Formula, Symmetry, System, Method, Result
In₂GaAlSb₄, "Fmm2, No. 42", -1.5% biaxial strain parallel to (001), GGA-PBE, strain energy 2.807 meV/atom; average in-plane stress (tensile positive) -0.951 GPa
CsAuSe, "Cmcm, No. 63", +2.4% strain applied along the [100] axis, MACE-MPA-0 (machine-learned potential), "strain energy 1.574 meV/atom; uniaxial stress (+ tensile, − compressive) 0.514 GPa"
AuSn₈Sb, "C222, No. 21", +1.5% biaxial strain parallel to (001), PET-OMAD-S (machine-learned potential), strain energy 1.928 meV/atom; average in-plane stress (tensile positive) 0.745 GPa
ordered In₀.₅Al₁.₅O₃, "Cm, No. 8", +0.8% biaxial strain parallel to (010), GGA-PBEsol, strain energy 1.345 meV/atom; average in-plane stress (tensile positive) 2.747 GPa
InBP2, R3m, -3% biaxial strain in the (10-10) plane, PET-OMat-S (machine-learned potential), strain energy 19.30 meV/atom; average in-plane stress (tensile positive) -5.558 GPa
ordered Si₀.₅Ge₀.₂₅Sn₀.₂₅, "P3m1, No. 156", "-2.25% strain along [11̄00], no Poisson relaxation", GFN1-xTB (tight binding), "strain energy 4.736 meV/atom; uniaxial stress (+ tensile, − compressive) -2.733 GPa"
MnFe₂, "P3̄m1, No. 164", +1.5% biaxial strain parallel to (0001), MEAM (force field), strain energy 4.781 meV/atom; average in-plane stress (tensile positive) 4.192 GPa
Pt6PbSb, P4/mmm, -0.75% uniaxial strain along [110], PET-OMat-S (machine-learned potential), "strain energy 0.197 meV/atom; uniaxial stress (+ tensile, − compressive) -0.552 GPa"
tetragonal WO₃, "P4/nmm, No. 129", -3% biaxial strain parallel to (001), DFT-LDA, strain energy 37.43 meV/atom; average in-plane stress (tensile positive) -13.74 GPa
InGa5N4As2, Cm, +1.5% uniaxial strain along [010], MACE-MPA-0 (machine-learned potential), "strain energy 0.955 meV/atom; uniaxial stress (+ tensile, − compressive) 1.294 GPa"
w-BN, P63mc, -0.75% biaxial strain in the (0001) plane, GGA-PBE, strain energy 2.233 meV/atom; average in-plane stress (tensile positive) -8.094 GPa
willemite-II Si3N4, I-43d, +1.12% shear strain between [001] and [110], r2SCAN+D4, strain energy 0.882 meV/atom; shearing stress (τ) 2.632 GPa
CdZn₄S₄Se, "R3m, No. 160", "-3.6% strain along [112̄0], no Poisson relaxation", GGA-PBEsol, "strain energy 10.34 meV/atom; uniaxial stress (+ tensile, − compressive) -4.218 GPa"
Ag5CuSn2, Pmm2, -3% uniaxial strain along [100], MACE-MPA-0 (machine-learned potential), "strain energy 3.066 meV/atom; uniaxial stress (+ tensile, − compressive) -1.787 GPa"
wurtzite InN, -, -0.8% biaxial strain parallel to (0001), DFT-LDA, strain energy 1.831 meV/atom; average in-plane stress (tensile positive) -2.161 GPa
GaSb₃SeTe₅, "Imm2, No. 44", +1% strain applied along the [010] axis, GGA-PBEsol, "strain energy 1.309 meV/atom; uniaxial stress (+ tensile, − compressive) 1.267 GPa"